At the ωB97M-V//ωB97X-D3(BJ) level, gaseous CoCp(CO)(NCMe) (name: (acetonitrile)(carbonyl)(cyclopentadienyl)cobalt) (remark: spin-contaminated) shows a Co 3d character of the excess-electron orbital in the fragmented anion of 66 %, a Co 4s character of the excess-electron orbital in the fragmented anion of 21 %, a C 2p character of the excess-electron orbital in the fragmented anion of 7 % and an rms radius of the added electron's orbital after fragmentation of the anion of 1.4 Å.